Computed values

formula, symmetry, case, functional, result
HfZrTiTe6, Cm, -, r²SCAN+D3(BJ), D(E) averaged from about 0.2 eV below to about 0.2 eV above E_F 0.279 states/eV per atom
Ca2NiN2, C2/m, +0.5% uniaxial strain along [010], vdW-DF3-opt1, D(E) averaged from about 0.2 eV below to about 0.2 eV above E_F 0.364 states/eV per atom
cubic MnPtCoSn, No. 216, 4 GPa, DFT-PBEsol, D(E) averaged from about 0.2 eV below to about 0.2 eV above E_F 0.851 states/eV per atom; average electron speed at the Fermi level 3.105 10⁵ m/s; spin polarization around the Fermi energy -55.33 %; largest single-site spin moment (m_max) 3.588 μB
monoclinic La3Pd2Ge4, No. 12, "ε = +1% along [010], all other strain components zero", DFT-r2SCAN, D(E) averaged from about 0.2 eV below to about 0.2 eV above E_F 0.509 states/eV per atom; strain energy 0.951 meV/atom; uniaxial tensile stress (negative in compression) 1.386 GPa
NpAsS, P4/nmm, -, DFT-HSE06, D(E) averaged from about 0.2 eV below to about 0.2 eV above E_F 0.216 states/eV per atom; spin polarization around the Fermi energy 39.15 %; largest single-site spin moment (m_max) 3.515 μB
tetragonal CoPd4Ga5, No. 123, in the unit cell of CoPd4Al5, MS-B86bl, D(E) averaged from about 0.2 eV below to about 0.2 eV above E_F 0.377 states/eV per atom; spin polarization around the Fermi energy -3.16 %; largest single-site spin moment (m_max) 0.917 μB
orthorhombic Al2TaN3O, No. 71, -, DFT-HSE06, D(E) averaged from about 0.2 eV below to about 0.2 eV above E_F 0.087 states/eV per atom
hexagonal VTe2, No. 187, in the unit cell of MoTe2, DFT (LDA), D(E) averaged from about 0.2 eV below to about 0.2 eV above E_F 0.637 states/eV per atom; spin polarization around the Fermi energy 2.60 %; largest single-site spin moment (m_max) 0.737 μB
rhombohedral SrAlB2O6, No. 148, 4 GPa, DFT-r2SCAN, D(E) averaged from about 0.2 eV below to about 0.2 eV above E_F 0.774 states/eV per atom
hexagonal Hf4AlC2Te, No. 187, -, DFT-r2SCAN, D(E) averaged from about 0.2 eV below to about 0.2 eV above E_F 0.195 states/eV per atom
Bi5As4Te, Immm, at 1 GPa, DFT-r2SCAN, D(E) averaged from about 0.2 eV below to about 0.2 eV above E_F 0.357 states/eV per atom
Ca2TaSnO6, R3, -, MS-PBEl, D(E) averaged from about 0.2 eV below to about 0.2 eV above E_F 0.281 states/eV per atom